| formula | space group | system | method | remark | result |
|---|---|---|---|---|---|
| an isolated pair of neutral Al and Cu atoms | - | lowest electronic state found, positive if the Cu end is positive | scalar-relativistic r²SCAN | - | net electric dipole at a pair distance of 1.1 Å -0.33 D; net electric dipole at a pair distance of 1.2 Å -0.30 D; net electric dipole at a pair distance of 1.3 Å -0.22 D; net electric dipole at a pair distance of 1.4 Å -0.11 D; net electric dipole at a pair distance of 1.5 Å 0.08 D; net electric dipole at a pair distance of 1.6 Å 0.20 D |
| SiO + H⁺ + 2e⁻ channel in the electron ionization of gas-phase Si(O)H | - | - | B2GP-PLYP-D3(BJ)//ωB97X-D3(BJ) | not checked against measurements | reaction threshold energy from thermochemistry at 0 K 14.48 eV |
| YAu2Si2 | I4/mmm | cell and coordinates from the r²SCAN meta-GGA | r²SCAN + SOC | - | ballistic conductance per unit area across the (001) plane 0.426 ×10¹⁵ S/m²; ballistic conductance per unit area across the (100) plane 0.413 ×10¹⁵ S/m²; ballistic conductance per unit area across the (110) plane 0.404 ×10¹⁵ S/m²; ballistic conductance per unit area across the (101) plane 0.424 ×10¹⁵ S/m²; ballistic conductance per unit area across the (111) plane 0.412 ×10¹⁵ S/m² |
| the gas-phase dissociation SiCl3(dmp)⁻ → SiCl2(dmp)⁻ (as loosely held pieces) + Cl | - | dmp: 3-dimethylaminopropyl | ωB97M-V//ωB97X-D3(BJ) | not checked against measurements | fragmentation energy at 0 K 2.86 eV |
| InP (F-43m) with Si on 1.56% of the In sites (3.1×10²⁰ cm⁻³) | - | periodic array of neutral dopants, at the undoped r2SCAN+rVV10 lattice, no spin-orbit coupling | DFT-r2SCAN | the same calculation in HSE06 missed its lab check; the sampled k-points may miss some valleys | shift of the absorption edge to higher energy in the dopant-free host with the same number of extra electrons in jellium 0.887 eV; conductivity effective mass of the undoped host with an equal electron concentration in jellium 0.258 m₀; unscreened plasma frequency of the undoped host with the same number of electrons in a jellium background 1.28 eV |
| monoclinic (P21/c) ZrO2 with Y on 12.5% of the cation sites and Mo on 6.25% of the cation sites | - | stress-free, one quasi-random Zr26Y4Mo2O64 cell | r²SCAN+rVV10 | - | mean net Bader charge of Y 2.24 e; mean net Bader charge of Zr 2.68 e; mean net Bader charge of Mo 2.84 e; mean net Bader charge of O -1.32 e |
| a-InGaZnO (In:Ga:Zn = 3:1:1) | - | In atom (neighbours O at 2.08, 2.12, 2.17, 2.17 and 2.18 Å; nearest metal In at 3.24 Å; 2.22 Å from the defect) at an O vacancy (charge +2; the missing O was bonded to 2 In and 1 Ga; nearest metals Ga at 1.9 Å, In at 2.2 Å, In at 2.2 Å, In at 3.4 Å and In at 3.8 Å) | HSE06 on r²SCAN geometries | such values missed their lab check, which had only other elements; a learned potential made the glass; includes a lasting rearrangement of the glass | ¹¹⁵In quadrupolar coupling constant C_Q -124 MHz; quadrupole asymmetry parameter η 0.47 |
| intermediate species in the vapor-phase ligand exchange of WOCl4 with Al(CH3)3 producing WO(CH3)Cl3 and Al(CH3)2Cl | - | on the singlet surface, new bonds made with the old ones still present | r²SCAN-D4//ωB97X-D3(BJ) | not checked against measurements | relative enthalpy at 298 K (vs. separated reactants) -41.1 kJ/mol |
| Σ33 (441) symmetric [1-10] tilt grain boundary in fcc silver | - | - | DFT-PBEsol | not checked against measurements; a lower structure may exist; may depend on the cell's size | W_sep (work of separation) 1.81 J m⁻² |
| a-InGaZnO (In:Ga:Zn = 1:1:4) | - | O atom (bonded to 1 In, 1 Ga and 2 Zn; 2.81 Å from the defect) at an O vacancy holding one H (charge +1; as H on metal; the missing O was bonded to 1 In and 2 Zn; nearest metals Zn at 1.8 Å, In at 2.0 Å, Zn at 3.0 Å, Zn at 3.1 Å and Ga at 3.1 Å) | DFT-r2SCAN | not checked against measurements; a learned potential made the glass; without the cell's charged background, about 0.2 eV higher per unit of positive charge; with the core hole its sign may differ | initial-state O 1s core-level shift (CLS) from the mean O binding energy in the defect-free film 0.96 eV; ΔE_B(O 1s, initial state) with respect to the same site in the defect-free cell 0.21 eV |
| reaction Zn(C2H5)(dmap)* → Zn(dmap)* + C2H5* on Cu(111) | - | dmap: 1-dimethylamino-2-propoxide | rev-vdW-DF2 | this method puts whole depositions too far uphill | surface reaction energy ΔE, each adsorbate in its own cell 0.06 eV |
| hydroxylated m-HfO2(-111) slab with 2.3 singly coordinated and 2.3 bridge-bonded OH groups per nm² of surface | - | surface O atom (bonded to 2 H and Hf; donating an H bond to O; 0.1 Å above the adsorbate-free surface's top heavy atom) beside reacted HI (split into I (on Hf) and H (on O)), surface coverage 0.76 nm⁻² | HSE06 ΔSCF on r²SCAN+rVV10 geometries | its lab check passed, but had no case like this; other products may be lower | O 1s XPS peak position on a binding-energy scale zeroed at the adsorbate-free surface's vacuum level and calibrated with one measured line 538.77 eV; O 1s chemical shift referenced to the substrate's own O 1s line 3.57 eV |